First-principles data

rSCAN predicts that the cadmium manganese selenide CdMnSe2 (No. 6) has a magnetization M of 0.0 Bohr magnetons per atom.

GGA-PBEsol gives the magnesium manganese oxide Mg3MnO4 (No. 12) (ε_[001] = -1.5%, uniaxial) a maximum local spin moment of 4.008 μ_B, a strain energy E_s of 1.841 meV/atom and a uniaxial stress (+ tensile, − compressive) of -4.069 GPa.

LDA gives VSiC2 (P-4m2) a magnetization M of 0.1 Bohr magnetons per atom.

r2SCAN+D3(BJ) predicts that 2H-GaCuO2 (+3% (0001) biaxial strain, out-of-plane dimension fixed) has a strain energy E_s of 20.38 meV/atom and a half-trace of the in-plane stress tensor (compression negative) of 9.445 GPa.

GGA-PBEsol gives the manganese iron germanide Mn5FeGe2 (No. 38) (sheared by +4.5% between the [100] and [010] axes) a mean nearest-neighbour distance of 2.463 Å, a shortest Mn–neighbor distance in the first coordination shell of 2.446 Å and a maximum first-shell Mn–neighbour separation r_max of 2.650 Å.

GGA-PBE predicts that Al2Li2SiGe3O12 (No. 1) (ε_[100] = -0.8%, uniaxial) has a harmonic mean of the directional hole effective masses of 2.304 m₀, a strain energy E_s of 0.400 meV/atom and a uniaxial stress (+ tensile, − compressive) of -1.269 GPa.

vdW-DF2 gives CuPt intermetallic (No. 123) (under 4.5 GPa pressure) (remark: doubtful) a density of states N(E) averaged over approximately E_F ± 0.2 eV of 0.817 states/eV per atom.

LDA predicts that MgCd3S2Se2 (P3m1) has a harmonic mean of the directional hole effective masses of 0.292 m₀.

PET-MAD-S 1.6 (machine-learned potential) predicts that the sodium tin phosphide NaSnP (No. 186) has a volume per atom of 25 A^3/atom.

r2SCANh gives cubic CaTiO3 (Pm-3m) (at 6 GPa) a calculated direct gap E_g,dir of 3.721 eV. In experiments on CaTiO3 (orthorhombic perovskite, Pnma) at ambient pressure, the smallest direct gap is 3.5 eV (Gamma-Gamma, approximate).

TPSS predicts that the lithium tantalum oxide LiTaO3 (No. 62) (remark: doubtful: it includes the strain energy of another functional's geometry) has an E_form of -2.6 eV/atom. Experimentally, LiTaO3 (hexagonal, R3c) has a formation enthalpy of -1419.2 kJ/mol (298 K).

GGA-PBEsol predicts that YScAuGa intermetallic (No. 215) ((001) biaxial strain, ε = +0.8%) has a theoretical density of 8.097 g/cm3, a mean nearest-neighbour distance of 2.954 Å, a shortest Au–neighbor distance in the first coordination shell of 2.940 Å, a maximum first-shell Au–neighbour separation r_max of 3.031 Å and an ε_zz (z normal to the (001) plane) of -1.374 %.

rev-vdW-DF2 gives AlBN2 (Cm) a shortest B–neighbor distance in the first coordination shell of 1.439 Å and a maximum first-shell B–neighbour separation r_max of 1.536 Å.

GGA-PBEsol gives the potassium yttrium silver bromide K2YAgBr6 (No. 225) an E_form of -1.6 eV/atom.

r²SCAN gives the tungsten vanadium sulfide W3VS8 (No. 25) (remark: doubtful: it includes the strain energy of another functional's geometry) an E_form of -0.9 eV/atom.

GGA-PBE predicts that the silver yttrium sulfide AgYS2 (No. 166) has a theoretical density of 5.024 g/cm3, a mean nearest-neighbour distance of 2.769 Å, a length of lattice vector a of 4.020 Å, a c lattice constant of 18.48 Å and an average nearest-neighbor distance at the 6-coordinate Ag site of 2.821 Å.

LDA gives the gallium aluminum nitride GaAlN2 (No. 156) an incompressibility of 202 GPa.

GGA-PBEsol predicts that Ag2CuSn intermetallic (No. 25) (ε_[010] = +2%, uniaxial) has a maximum first-shell Cu–neighbour separation r_max of 3.003 Å and an average strain perpendicular to the loading direction of -0.760 %.

r²SCAN gives Hf2N2O (No. 63) (in the Ti2N2O lattice) (remark: doubtful) a harmonic mean of the directional hole effective masses of 0.472 m₀.

GGA-PBEsol gives Ta2Ru2RhCo3 intermetallic (No. 12) an E_form of -0.2 eV/atom.

LDA gives the lutetium tantalum oxide LuTaO4 (No. 119) (remark: doubtful) an effective mass of electrons of 0.47 m₀.

PBE+D3 gives Ag2IBr (No. 129) a volume per atom of 26 A^3/atom.

BLYP predicts that L10 PtPd has a volume per atom of 16 A^3/atom.

LDA predicts that rock-salt ZrN (Fm-3m) has an elastic constant C44 of 135.5 GPa. In the lab, ZrN (Fm-3m) shows a C44 of 138 GPa (rock salt).

RPBE gives the lanthanum arsenide LaAs (No. 194) (relaxed from the NiAs structure type) a Hill shear modulus of 31.37 GPa, an E_VRH of 79.52 GPa and a total energy with respect to the NaCl-type structure of 191.4 meV/atom.

MACE-MPA-0 (machine-learned potential) gives bcc Sc an energy with respect to the hexagonal close-packed structure of 112.5 meV/atom.

GFN1-xTB (tight binding) predicts that W4S7Se (Pm) (-2.4% biaxial strain in the (001) plane) has a strain energy E_s of 15.22 meV/atom and a half-trace of the in-plane stress tensor (compression negative) of -6.156 GPa.

GGA-PBEsol gives the indium gallium aluminum antimonide In4GaAlSb6 (No. 156) (remark: doubtful) a Hill shear modulus of 18.79 GPa, an E_VRH of 49.48 GPa, an elastic constant C11 of 69.59 GPa, an elastic constant C12 of 40.60 GPa, an elastic constant C13 of 23.30 GPa and an elastic constant C33 of 91.48 GPa.

PW91 gives Cu2PtNi intermetallic (No. 156) (remark: doubtful: it includes the strain energy of another functional's geometry) an E_form of 0.0 eV/atom.

GGA-PBE predicts that GeVCSn (No. 115) has a density of states N(E) averaged over approximately E_F ± 0.2 eV of 0.587 states/eV per atom, a spin polarization P close to the Fermi level of 26.56 % and a maximum local spin moment of 0.916 μ_B.

GGA-PBEsol predicts that HgCdSeTe (No. 156) (ε_[0001] = -1%, uniaxial) has a strain energy E_s of 0.587 meV/atom and a uniaxial stress (+ tensile, − compressive) of -0.558 GPa.

PET-OMAD-S (machine-learned potential) predicts that Cu6AlGa intermetallic (No. 25) (under 15 GPa pressure) has a volume per atom of 11 A^3/atom.